Task: estimate the r2SCAN+rVV10 result for Tl4Au6S5 [P31m, No. 157].
Answer: electron occupation of the 6s subshell per thallium atom 1.9, occupied Tl 6s band centre relative to the VBM -4.57 eV, electron occupation of the 6p subshell per thallium atom 1.1, electron occupation of the 5d subshell per gold atom 9.5, occupied Au 5d band centre relative to the VBM -3.56 eV and electron occupation of the 3p subshell per sulfur atom 4.6

Task: estimate the r2SCAN result for LiBi3O4At2 [Amm2, No. 38].
Answer: electron occupation of the 6s subshell per bismuth atom 1.8, occupied Bi 6s band centre relative to the VBM -9.67 eV, electron occupation of the 6p subshell per bismuth atom 1.5, occupied Bi 6p band centre relative to the VBM -4.38 eV, electron occupation of the 2p subshell per oxygen atom 5.0 and occupied O 2p band centre relative to the VBM -3.67 eV

Q: What does r2SCAN give for Mg3Ag [Pmmn]?
A: The electron occupation of the 4d subshell per silver atom is 9.9 and the Ag 4d-band center vs. E_F (occupied states) is -5.29 eV.

Task: estimate the r2SCAN result for Ta3VRu [C2/m, No. 12].
Answer: electron occupation of the 5d subshell per tantalum atom 4.0, Ta 5d-band center vs. E_F (occupied states) -2.30 eV, electron occupation of the 3d subshell per vanadium atom 3.9, V 3d-band center vs. E_F (occupied states) -1.51 eV, electron occupation of the 4d subshell per ruthenium atom 7.3 and Ru 4d-band center vs. E_F (occupied states) -3.17 eV

Task: estimate the r2SCAN result for RbTl(SO4)2 [R32].
Answer: electron occupation of the 3p subshell per sulfur atom 1.2, occupied S 3p band centre relative to the VBM -5.91 eV, electron occupation of the 2p subshell per oxygen atom 4.9 and occupied O 2p band centre relative to the VBM -2.78 eV

Task: estimate the r2SCAN+rVV10 result for C10H10LiNO3 [C2, No. 5].
Answer: electron occupation of the 2p subshell per carbon atom 2.7, occupied C 2p band centre relative to the VBM -5.37 eV, electron occupation of the 2p subshell per oxygen atom 4.8, occupied O 2p band centre relative to the VBM -3.35 eV, electron occupation of the 2p subshell per nitrogen atom 3.4 and occupied N 2p band centre relative to the VBM -6.29 eV

Task: estimate the r2SCAN+rVV10 result for CaLa4P5 [Immm].
Answer: electron occupation of the 5d subshell per lanthanum atom 2.0, electron occupation of the 4f subshell per lanthanum atom 0.2, La 4f-band center vs. E_F (occupied states) -0.76 eV, electron occupation of the 3p subshell per phosphorus atom 4.0 and P 3p-band center vs. E_F (occupied states) -1.07 eV

Q: What does r2SCAN give for YPt2Ga2 [P4/nmm, No. 129]?
A: The electron occupation of the 4p subshell per gallium atom is 2.3 and the Ga 4p-band center vs. E_F (occupied states) is -3.61 eV.